Simulation summary

BaRhAl (space group No. 62) by DFT-r2SCAN -> interband ε$_2$ at 3 eV 8.8, interband ε$_2$ at 5 eV 3.7
Sc$_2$NiIr (space group No. 123) by DFT-r2SCAN -> ρλ figure of merit along the worst transport axis 13.5 ×10⁻¹⁶ Ω m²
K3Li3As2 (space group R-3m) by r2SCAN with spin–orbit coupling -> valence-band spin splitting 0.00 meV, linear spin-splitting coefficient for holes 0.00 eV Å, spin splitting of the conduction band 0.00 meV, SOC-induced spin-splitting parameter α (conduction band) 0.00 eV Å
Co$_5$Ga (space group No. 12) by DFT-r2SCAN -> V$_{zz}$ at the Ga nucleus -0.17 ×10²¹ V/m², Ga-site field-gradient asymmetry parameter 0.77, unsigned quadrupole coupling constant (QCC) of Ga 0.717 MHz, highest pure quadrupole resonance frequency of gallium 0.393 MHz
YMn2PN (space group Cmcm) by DFT-r2SCAN -> stiffness matrix element C$_{44}$ 84.1 GPa, stiffness matrix element C$_{55}$ 99.6 GPa, stiffness matrix element C$_{66}$ 77.0 GPa
MgInGa (space group No. 38) by DFT-r2SCAN -> rigidity modulus 11.8 GPa, E 32.9 GPa, Poisson ratio 0.39, mass density 5.50 g cm⁻³, hydrostatic bulk modulus 50.4 GPa, universal anisotropy 0.53
CaAg$_8$Bi$_3$ (space group No. 156) by DFT-r2SCAN -> mean Bader atomic volume of calcium 14.4 Å^3, mean Bader atomic volume of silver 20.0 Å^3, mean Bader atomic volume of bismuth 28.7 Å^3
C$_4$H$_{10}$Cl$_4$O$_2$W (space group No. 9) by r2SCAN+rVV10 shifted to the HSE06 gap -> calculated blueshift of the absorption onset from the bandgap 0.01 eV, direct absorption onset at α = 10 μm⁻¹ 4.29 eV, absorption coefficient at 589 nm from direct transitions 0.24 per μm, maximum theoretical PV efficiency for a 0.5-micrometer-thick absorber (direct absorption only) 7.7 %
Ti$_3$Ni$_4$As$_4$ (space group No. 121) by DFT-r2SCAN -> stiffness matrix element C$_{11}$ 225 GPa, stiffness matrix element C$_{12}$ 104 GPa, stiffness matrix element C$_{13}$ 102 GPa, stiffness matrix element C$_{33}$ 225 GPa, stiffness matrix element C$_{44}$ 82.1 GPa, stiffness matrix element C$_{66}$ 88.4 GPa
Zr$_5$Ge$_2$As$_2$ (space group No. 64) by DFT-r2SCAN -> unscreened plasma frequency 2.06 eV, rms Fermi velocity ⟨v_F²⟩^(1/2) 3.36 ×10⁵ m/s, λ × ρ$_0$ 41.5 ×10⁻¹⁶ Ω m², plasma frequency along the direction where it is lowest 1.78 eV, ω$_p$,max 2.26 eV, resistivity scaling figure of merit ρλ for the best axis 36.7 ×10⁻¹⁶ Ω m²
C12H21NO2 (space group P-1) by r2SCAN+rVV10 -> ⟨q$_{Bader}$⟩(C) 0.15 e, ⟨q$_{Bader}$⟩(H) 0.04 e, ⟨q$_{Bader}$⟩(O) -0.97 e, ⟨q$_{Bader}$⟩(N) -0.65 e
Lu2CoAl3 (space group P63/mmc) by DFT-r2SCAN -> mean Bader atomic volume of lutetium 15.8 Å^3, mean Bader atomic volume of cobalt 22.2 Å^3, mean Bader atomic volume of aluminum 17.5 Å^3
V2Mo (space group C2/m) by DFT-r2SCAN -> DOS(E$_F$) 1.04 per eV per atom
Hf$_3$ZrCo$_2$ (space group No. 26) by DFT-r2SCAN -> mean Bader atomic volume of hafnium 16.2 Å^3, mean Bader atomic volume of zirconium 16.0 Å^3, mean Bader atomic volume of cobalt 22.0 Å^3
LuCuSb2 (space group P4/nmm) by DFT-r2SCAN -> DOS at E$_F$ with SOC 0.26 per eV per atom
Sc6FeSn2 (space group P-62m) by DFT-r2SCAN (remark: metallic, and in good metals electrons carry most of the heat) -> ratio of bulk to shear moduli (K/G) 1.67, longitudinal sound velocity v$_L$ 5.32 km/s, shear wave velocity 3.07 km/s, average acoustic velocity 3.41 km/s, Debye temperature T$_D$ 360 K, glass limit of κ$_{lat}$ 0.80 W/(m K)